With GW (G₀W₀@PBEsol), we obtain for VCoSi (space group F-43m) (-3% biaxial strain in the (001) plane) a calculated energy band gap of 0.66 eV.
Calculations on Al2AsSb (space group P3m1) with HSEsol yield a calculated energy band gap of 0.92 eV.
Calculations on Ge1 Si1 W1 (space group I4mm) (shear strain of +1.12% between the [100] and [001] directions) with DFT (PBE) yield a calculated energy band gap of 0.00 eV.
Calculations on Ba2 O6 Pb1 Zr1 (space group Fm-3m) (-1.5% biaxial strain parallel to (111)) with DFT (r2SCAN) yield a calculated energy band gap of 2.91 eV.
Calculations on SnPbSi (space group C2/m) with LAK yield a calculated energy band gap of 0.00 eV.
Calculations on Ge1 Si3 (space group P3m1) (P = 2 GPa) with DFT (PBEsol) yield a calculated energy band gap of 0.23 eV.
With GW (G₀W₀@PBE), we obtain for zincblende ZnSe (space group F-43m) a calculated energy band gap of 2.37 eV. Experiment gives it a band gap of 2.67 eV (cubic, 300 K).
With HSE06@PBE, we obtain for Ba1 O6 Pb1 Zr2 (space group Cm) a calculated energy band gap of 5.06 eV.
With hybrid DFT (HSE06), we obtain for O6 Te1 W1 (space group Fm-3m) a calculated energy band gap of 3.14 eV.
With PBE+D3(BJ), we obtain for Mg1 O6 Sn5 (space group Cm) (P = 9 GPa) (remark: doubtful: the gap is so narrow that the bands may be crossed or inverted) a calculated energy band gap of 0.04 eV.
With DFT (r2SCAN), we obtain for Si1 Th1 (space group Pm-3m) a calculated energy band gap of 0.00 eV.
With HSE06@PBE, we obtain for Cd1 Ge1 O4 Sn2 (space group Cm) (P = 1.5 GPa) a calculated energy band gap of 1.28 eV.
With hybrid DFT (HSE06), we obtain for tetragonal perovskite PbTiO3 (P = 8 GPa) a calculated energy band gap of 2.82 eV.
With HSE06@PBE, we obtain for Ba3 Hf2 O9 Zr1 (space group P4/mmm) (under uniaxial strain of +3% in the [001] direction, other dimensions fixed) a calculated energy band gap of 5.14 eV.
Calculations on N4 Nb3 V1 (space group R-3m) (P = 16 GPa) with DFT (r2SCAN) yield a calculated energy band gap of 0.00 eV.
With DFT (PBE), we obtain for Hf1 O8 Ti3 (space group P2/c) (P2/c ordering, 25% unlike pairs) a calculated energy band gap of 2.44 eV.